Computed values

Calculations on Ba2 Ir1 O6 Ta1 in Fm-3m, cubic with DFT (PBEsol) yield a bulk elastic modulus of 193 GPa.
With an optimally tuned hybrid (PBE-based), we obtain for CuBe2GaTe4 in I-42m an optimally tuned short-range exact-exchange fraction of 30.6 % and a ⟨r²⟩ − ⟨r⟩² of the Wannier function used for tuning of 6.51 Å².
With DFT (r2SCAN), we obtain for Ge2SiO6 in P42/mnm a density of 5.66 g/cm³ and a cohesive energy (E_coh) of 5.43 eV per atom.
Calculations on Ga2 Ge1 N4 Zn1 in P-42m, tetragonal with DFT (r2SCAN) yield a density of 6.11 g/cm³ and a signed distance to the hull of all other phases (positive above) of 30 meV atom⁻¹.
Calculations on I1 Li2 Se42 Ti21 Zn1 in R3, rhombohedral with r2SCAN+rVV10 yield a ΔHf of -1.27 eV per atom.
Calculations on Ge4Te3Se in P3m1 with DFT (r2SCAN) yield a volume of 28.6 A^3/atom.
Calculations on Ge1 Te4 Ti1 in Cmc21, orthorhombic with hybrid DFT (HSE06) yield a theoretical E_gap of 0.73 eV.
With DFT (r2SCAN), we obtain for orthorhombic MnCoGe a ΔHf of -0.22 eV per atom.
With DFT (r2SCAN), we obtain for Au3 Y1(010) in Cmcm, orthorhombic a vacuum work function of 4.55 eV.
Calculations on Cs2 O12 W3 Zr1 in P4332, cubic with a learned potential, on slabs that it relaxed and DFT didn't yield an area-weighted surface energy of the Wulff shape (MLIP-relaxed slabs, no DFT relaxation) of 0.78 J m⁻², an area fraction of the dominant facet family in the Wulff shape (MLIP-relaxed slabs, no DFT relaxation) of 61 %, a Wulff shape flatness (MLIP-relaxed slabs, no DFT relaxation) of 1, an elongation of the equilibrium crystal shape from slabs relaxed with a machine-learned potential rather than DFT of 1 and a sphericity Ψ of the Wulff construction from slabs optimized with a machine-learned interatomic potential and not with DFT of 0.91.
Calculations on Ge1 La2 O1 Sc2 Sn1 in C2/m, monoclinic with DFT (r2SCAN) yield a shear modulus of 50 GPa and a modulus of elasticity of 123 GPa.
Calculations on Ge1 Li1 Mg7 O32 V15 in P1, triclinic with r2SCAN+U (remark: the magnetic order is undecided) yield a net magnetic moment μ of 0.11 μB per atom.
With r2SCAN+rVV10, we obtain for Cs2 Cu1 Te4 V1 in C2/c, monoclinic (spin-restricted) a theoretical E_gap of 0.75 eV.
With DFT (r2SCAN), we obtain for a neutral O vacancy in MgZr2O5 in Cmcm a vacancy-induced change in total magnetic moment of 0.00 μB.
With DFT (r2SCAN), we obtain for 24R-SiC in R3m, rhombohedral a theoretical smallest direct gap of 3.31 eV. Measurements on SiC (3C, F-43m) find a smallest direct gap of 6.0 eV (298 K).
With DFT (r2SCAN), we obtain for Au2 Hf1 Mg1 O4 in Pbcn, orthorhombic a net magnetic moment μ of 0.00 μB per atom.
Calculations on Ca2 O5 Sc2 in Pnma, orthorhombic with derived from the study of a defect (r2SCAN, against HSE06's band edges), and from the study of self-trapping (r2SCAN, with the carrier's self-interaction removed) yield a ΔE for replacing h⁺ with H⁺ of -1.04 eV.
With r2SCAN+rVV10, we obtain for Cl2 In1 Tl1(210) in Fm-3m, cubic a surface energy of 0.27 J m⁻².
Calculations on wurtzite ZnSe in P63mc, hexagonal with r2SCAN+rVV10 yield a Wulff shape flatness of 1 and a Wulff-averaged surface energy of 0.60 J m⁻². When ZnSe (F-43m) is measured, the surface energy is 0.6 J/m² ((110) face, fracture energy, fracture experiments).
Calculations on Al1 Ba3 H2 N1 O3 in Cmce, orthorhombic with r2SCAN+rVV10 yield a ΔHf of -2.17 eV per atom.
With DFT (r2SCAN), we obtain for Ca1 Li1 Mg1 Pd13 Si2 in P4mm, tetragonal a bulk elastic modulus of 138 GPa.
Calculations on B2 Eu1 O4(110) in Pccn, orthorhombic with DFT (r2SCAN) yield a surface energy of 0.55 J m⁻².
With DFT (r2SCAN), we obtain for SiBCP in P3m1 a volume of 11.2 A^3/atom.
Calculations on NaLa4In2N3 in R-3m with DFT (r2SCAN) yield a net magnetic moment μ of 0.00 μB per atom.